Computed values

At the PBEsol level, CdBr3 (space group C2) shows a ⟨d⟩ from the Cd site to its 4 NNs of 2.603 Å.

At the HSE06 level, CdPbC4N4S4 (space group C2) shows a ⟨d⟩ from the Cd site to its 4 NNs of 2.432 Å.

At the r2SCAN level, Li2CdGeS2Se2 (space group C2) shows a ⟨d⟩ from the Cd site to its 4 NNs of 2.619 Å.

At the r2SCAN level, Ca4Pd4ZnCd (space group C2/m) shows a ⟨d⟩ from the Cd site to its 4 NNs of 2.736 Å.